PtSi (platinum silicide) (Pnma) (MnP structure with b < a < c, sheared on the (010) plane in the [100] direction, remaining stresses relaxed to zero) was studied in DFT (PBEsol) (remark: in r2SCAN the structure is unstable, or nearly so, even before it's strained), where its shear component of the Cauchy stress at an imposed shear strain of 1.4% equals 0.83 GPa, its shear component of the Cauchy stress at an imposed shear strain of 3.5% equals 2.00 GPa, its shear component of the Cauchy stress at an imposed shear strain of 7% equals 3.62 GPa, its shear component of the Cauchy stress at an imposed shear strain of 10.5% equals 4.70 GPa, its shear component of the Cauchy stress at an imposed shear strain of 14% equals 5.42 GPa and its shear component of the Cauchy stress at an imposed shear strain of 17.5% equals 5.96 GPa.

Within DFT (PBEsol), ZnS (F-43m) (in shear on (111) along [11-2], other stresses relaxed) is found to have a shear component of the Cauchy stress at an imposed shear strain of 21% of 3.71 GPa, a shear component of the Cauchy stress at an imposed shear strain of 24.5% of 4.04 GPa, a shear component of the Cauchy stress at an imposed shear strain of 28% of 4.32 GPa, a shear component of the Cauchy stress at an imposed shear strain of 31.5% of 4.57 GPa, a shear component of the Cauchy stress at an imposed shear strain of 35% of 4.80 GPa and a shear component of the Cauchy stress at an imposed shear strain of 38.5% of 5.01 GPa.

Within DFT (PBEsol), Be (beryllium) (P63/mmc) (fully relaxed (10-10)[-12-10] shear deformation) is found to have a shear component of the Cauchy stress at an imposed shear strain of 1.4% of 1.98 GPa, a shear component of the Cauchy stress at an imposed shear strain of 3.5% of 4.86 GPa, a shear component of the Cauchy stress at an imposed shear strain of 7% of 9.12 GPa, a shear component of the Cauchy stress at an imposed shear strain of 10.5% of 12.3 GPa, a shear component of the Cauchy stress at an imposed shear strain of 12.2% of 13.4 GPa and a shear component of the Cauchy stress at an imposed shear strain of 14% of 14.0 GPa.

Within DFT (PBEsol), Ga2O3 (gallia) (R-3c) (corundum phase, relaxed shear deformation on the (0001) plane in the [2-1-10] direction) is found to have a shear component of the Cauchy stress at an imposed shear strain of 1.4% of 1.10 GPa, a shear component of the Cauchy stress at an imposed shear strain of 3.5% of 2.72 GPa, a shear component of the Cauchy stress at an imposed shear strain of 7% of 5.30 GPa, a shear component of the Cauchy stress at an imposed shear strain of 10.5% of 7.52 GPa, a shear component of the Cauchy stress at an imposed shear strain of 12.2% of 8.40 GPa and a shear component of the Cauchy stress at an imposed shear strain of 14% of 9.08 GPa.